{"formula": "LiZnIn3Bi4", "sg": "P-43m", "case": "start: HSE06", "xc": "G0W0@HSE06 with spin-orbit coupling", "energy margin of the topological classification (G0W0) [eV]": 1.51, "E_inv (G0W0, negative for inverted bands) [eV]": -1.51, "lasting inversion energy E_inv at the G_0W_0 level [eV]": -1.51}
{"formula": "ZrTi5Sb2", "sg": "P-4m2", "xc": "DFT-PBEsol", "B0 [GPa]": 126}
{"formula": "Fe8Ti3O16", "sg": "Cmc2_1", "xc": "r2SCAN+U", "mass density [g/cc]": 4.71, "E_compound − E_competing phases [meV/atom]": 61}
{"formula": "Bi3RhZrIr3O14", "sg": "R-3m", "xc": "DFT-r2SCAN", "E_compound − E_competing phases [meV/atom]": 35, "electronic density of states at the Fermi level N(EF) [per eV per atom]": 0.36}
{"formula": "Bi2PdHfO6", "sg": "Ima2", "xc": "r2SCAN+rVV10", "mass density [g/cc]": 8.98, "E_compound − E_competing phases [meV/atom]": 96, "E_coh [eV/atom]": 5.20}
{"formula": "Ga2ZrO3", "sg": "P2_1/c", "xc": "DFT-r2SCAN", "mass density [g/cc]": 5.48, "E_compound − E_competing phases [meV/atom]": 82, "E_coh [eV/atom]": 5.69, "electronic density of states at the Fermi level N(EF) [per eV per atom]": 0.04}
{"formula": "Ba2Ni2TeIO12", "sg": "C2", "xc": "r2SCAN+U", "formation energy from the elements [eV/atom]": -1.5}
{"formula": "Be(SCN)2", "sg": "P3m1", "xc": "r2SCAN+rVV10", "mass density [g/cc]": 2.05, "E_compound − E_competing phases [meV/atom]": 429, "E_coh [eV/atom]": 4.94}
{"formula": "La2MgSiO6", "sg": "R-3", "xc": "DFT-r2SCAN", "mass density [g/cc]": 6.40, "E_compound − E_competing phases [meV/atom]": 40, "E_coh [eV/atom]": 6.56}
{"formula": "Y2ScNi2Bi5", "sg": "I-42d", "xc": "r2SCAN+rVV10", "volume [Å3/atom]": 25}
{"formula": "MoBr2F2", "sg": "Cmce", "xc": "r2SCAN+U+rVV10", "theoretical min. direct gap [eV]": 0.44}
{"formula": "Ta3VNi8Ga4", "sg": "Pm-3m", "xc": "DFT-r2SCAN", "formation energy from the elements [eV/atom]": -0.3}